Computed values

| compound | case | functional | remark | result |
|---|---|---|---|---|
| gaseous Ta(tBu)Cl3 | name: (tert-butyl)trichlorotantalum | ωB97M-V//ωB97X-D3(BJ) | not checked against measurements | adiabatic electron affinity (the anion is rearranged) 1.46 eV |
| gaseous RhBr4 | name: rhodium tetrabromide | ωB97M-V//ωB97X-D3(BJ) | not checked against measurements; a ground state's spin is unsure | adiabatic electron affinity 4.64 eV; anion vertical detachment energy 5.19 eV |
| gaseous SnCl(thf) | name: chloro(tetrahydrofuran)tin | ωB97M-V//ωB97X-D3(BJ) | not checked against measurements | adiabatic electron affinity (the anion is in loosely held pieces) 0.97 eV |
| gaseous CoMe(CO) | name: carbonyl(methyl)cobalt | PBE0-D3(BJ)//ωB97X-D3(BJ) | not checked against measurements; the double hybrid and the other functionals disagree | adiabatic electron affinity 1.07 eV; anion vertical detachment energy 1.23 eV |
| gaseous NiCl | name: nickel monochloride | r2SCAN-D4//ωB97X-D3(BJ) | not checked against measurements; a ground state's spin is unsure | adiabatic electron affinity 1.64 eV |
| gaseous ZnMe(SiH3) | name: methyl(silyl)zinc | ωB97M-V//ωB97X-D3(BJ) | not checked against measurements; the ion is at best metastable | adiabatic electron affinity -0.09 eV; anion vertical detachment energy 0.54 eV |
| gaseous Mg(tBu) | name: (tert-butyl)magnesium | ωB97M-V//ωB97X-D3(BJ) | not checked against measurements | adiabatic electron affinity 0.99 eV |
| gaseous SOCl2 | name: thionyl chloride | B2GP-PLYP-D3(BJ)//ωB97X-D3(BJ) | - | adiabatic electron affinity 2.51 eV |
| gaseous Si(iPr)F2 | name: difluoro(isopropyl)silicon | ωB97M-V//ωB97X-D3(BJ) | - | adiabatic electron affinity 1.79 eV |
| gaseous IrCp(C2H4)2 | name: (cyclopentadienyl)bis(ethylene)iridium | PBE0-D3(BJ)//ωB97X-D3(BJ) | not checked against measurements; the ion is at best metastable | adiabatic electron affinity -0.52 eV; anion vertical detachment energy 0.47 eV |
| gaseous SiF3(NEt2) | name: (diethylamino)trifluorosilane | r2SCAN-D4//ωB97X-D3(BJ) | not checked against measurements; the ion is at best metastable; a dipole-bound anion wouldn't show in this basis | adiabatic electron affinity -0.61 eV |
| gaseous InCp | name: (cyclopentadienyl)indium | r2SCAN-D4//ωB97X-D3(BJ) | not checked against measurements; more diffuse functions might bind the anion more; the ion is at best metastable | adiabatic electron affinity (the anion is rearranged) -0.11 eV; anion vertical detachment energy (the anion is rearranged) 0.24 eV |
| gaseous MoSF | name: fluorosulfidomolybdenum | r2SCAN-D4//ωB97X-D3(BJ) | not checked against measurements; a ground state's spin is unsure | adiabatic electron affinity 1.66 eV; anion vertical detachment energy 1.82 eV |
| gaseous Hf(MeCp)2(OMe) | name: methoxobis(methylcyclopentadienyl)hafnium | r2SCAN-D4//ωB97X-D3(BJ) | not checked against measurements; more diffuse functions might bind the anion more | adiabatic electron affinity 0.10 eV; anion vertical detachment energy 0.21 eV |
| gaseous PH2(SMe) | name: (methanethiolato)phosphine | ωB97M-V//ωB97X-D3(BJ) | not checked against measurements; the ion is at best metastable | adiabatic electron affinity -0.23 eV; anion vertical detachment energy 1.20 eV |
| gaseous InH2(CO) | name: carbonyldihydridoindium | ωB97M-V//ωB97X-D3(BJ) | not checked against measurements | adiabatic electron affinity 1.39 eV |
| gaseous BCl(NH3) | name: amminechloroboron | r2SCAN-D4//ωB97X-D3(BJ) | not checked against measurements; the ion is at best metastable; a dipole-bound anion wouldn't show in this basis | adiabatic electron affinity (the anion is in loosely held pieces) 0.11 eV |
| gaseous In(OMe) | name: methoxoindium | B2GP-PLYP-D3(BJ)//ωB97X-D3(BJ) | not checked against measurements; more diffuse functions might bind the anion more | adiabatic electron affinity 0.09 eV; anion vertical detachment energy 0.15 eV |
| gaseous HfF3(OMe2) | name: (dimethyl ether)trifluorohafnium | ωB97M-V//ωB97X-D3(BJ) | not checked against measurements | adiabatic electron affinity 0.61 eV |
| gaseous SnH3(NHtBu) | name: (tert-butylamido)trihydridotin | r2SCAN-D4//ωB97X-D3(BJ) | not checked against measurements; the ion is at best metastable | adiabatic electron affinity -0.05 eV; anion vertical detachment energy 1.18 eV |
| gaseous Nb(NtBu)F | name: (tert-butylimido)fluoroniobium | r2SCAN-D4//ωB97X-D3(BJ) | not checked against measurements; a ground state's spin is unsure | adiabatic electron affinity 1.19 eV; anion vertical detachment energy 1.52 eV |
| gaseous (CH3)2NCHCH2OH | - | ωB97M-V//ωB97X-D3(BJ) | not checked against measurements | adiabatic electron affinity 0.25 eV |
| gaseous SiI(OMe)3 | name: iodotrimethoxysilane | B2GP-PLYP-D3(BJ)//ωB97X-D3(BJ) | not checked against measurements; the ion is at best metastable | adiabatic electron affinity -0.15 eV; anion vertical detachment energy 1.98 eV |
| gaseous MoO2Cl(NH2) | name: amidochlorodioxomolybdenum | ωB97M-V//ωB97X-D3(BJ) | not checked against measurements; a structure keeps a stray imaginary mode | adiabatic electron affinity 1.98 eV; anion vertical detachment energy 2.91 eV |
| gaseous (CH3)2CHNHCHNC(CH3)2 | - | ωB97M-V//ωB97X-D3(BJ) | not checked against measurements | adiabatic electron affinity 0.04 eV |
| gaseous Ta(iPr)F3 | name: trifluoro(isopropyl)tantalum | ωB97M-V//ωB97X-D3(BJ) | not checked against measurements | adiabatic electron affinity (the anion is rearranged) 1.19 eV |
| gaseous PbMe4 | name: tetramethyllead | CCSD(T)//ωB97X-D3(BJ) | not checked against measurements; the ion is at best metastable | adiabatic electron affinity -0.31 eV; anion vertical detachment energy 0.92 eV |
| gaseous Ru(O2CH)2 | name: bis(formato)ruthenium | B2GP-PLYP-D3(BJ)//ωB97X-D3(BJ) | not checked against measurements; a ground state's spin is unsure | adiabatic electron affinity 1.47 eV; anion vertical detachment energy 1.56 eV |
| gaseous Mg(OiPr) | name: isopropoxomagnesium | ωB97M-V//ωB97X-D3(BJ) | not checked against measurements | adiabatic electron affinity 1.30 eV |
| gaseous MnS | name: manganese monosulfide | ωB97M-V//ωB97X-D3(BJ) | not checked against measurements; a ground state's spin is unsure | adiabatic electron affinity 1.83 eV; anion vertical detachment energy 1.91 eV |
| gaseous Fe(allyl)2 | name: bis(allyl)iron | ωB97M-V//ωB97X-D3(BJ) | not checked against measurements; a ground state's spin is unsure | adiabatic electron affinity 0.36 eV; anion vertical detachment energy 1.35 eV |
| gaseous Co(PF3)2 | name: bis(trifluorophosphine)cobalt | ωB97M-V//ωB97X-D3(BJ) | not checked against measurements; a ground state's spin is unsure; spin-contaminated | adiabatic electron affinity 1.11 eV; anion vertical detachment energy 1.85 eV |